Simulation summary

an isolated pair of neutral P and Ru atoms, lowest electronic state found, spin-unrestricted | scalar-relativistic Hartree-Fock (remark: unlike r2SCAN's) | difference between the numbers of majority- and minority-spin electrons at 1.4 Å 3 | difference between the numbers of majority- and minority-spin electrons at 1.5 Å 3 | difference between the numbers of majority- and minority-spin electrons at 1.6 Å 3 | difference between the numbers of majority- and minority-spin electrons at 1.8 Å 5 | difference between the numbers of majority- and minority-spin electrons at 2 Å 5
an isolated pair of neutral Kr and W atoms, lowest electronic state found, spin-unrestricted | scalar-relativistic LDA (remark: unlike r2SCAN's) | difference between the numbers of majority- and minority-spin electrons at 2.2 Å 4
pair of neutral Pd and Ba atoms in vacuum, lowest electronic state found, spin-unrestricted | scalar-relativistic PBE0 (remark: unlike r2SCAN's) | difference between the numbers of majority- and minority-spin electrons at 0.7 Å 4
pair of neutral Rh and In atoms in vacuum, lowest electronic state found, spin-unrestricted | scalar-relativistic r2SCAN | difference between the numbers of majority- and minority-spin electrons at 0.4 Å 4 | difference between the numbers of majority- and minority-spin electrons at 0.45 Å 4 | difference between the numbers of majority- and minority-spin electrons at 0.5 Å 6 | difference between the numbers of majority- and minority-spin electrons at 0.6 Å 0.00 | difference between the numbers of majority- and minority-spin electrons at 0.7 Å 0.00 | difference between the numbers of majority- and minority-spin electrons at 0.8 Å 0.00